Within PBE+D3(BJ), Ga2NP in P3m1, No. 156 is found to have a ρ_calc of 5.215 g/cm³, a mean nearest-neighbour distance of 2.151 Å, a lattice parameter along the a axis of 3.401 Å, a lattice parameter c of 11.72 Å and a mean radius of the first coordination shell around the gallium site of 2.179 Å.

Within r2SCAN meta-GGA, Li2ZnTiO4 in P-6m2 (remark: doubtful) is found to have a hole conductivity effective mass (directional harmonic mean) of 0.976 m0.

SrCuOSe in Cmcm, No. 63 was studied in r2SCAN+rVV10, where its formation energy per atom equals -1.47 eV per atom.

the tungsten nitride W2N in P-31m, No. 162 was studied in DFT (PBEsol), where its ρ_calc equals 17.43 g/cm³, its mean nearest-neighbour distance equals 2.064 Å, its lattice parameter along the a axis equals 5.129 Å, its lattice parameter c equals 4.789 Å and its ⟨d_NN⟩ (W site, 3-fold coordination) equals 2.088 Å. In the lab, W2N (Fm-3m) shows a density of 17.893 g/cm³ (X-ray density).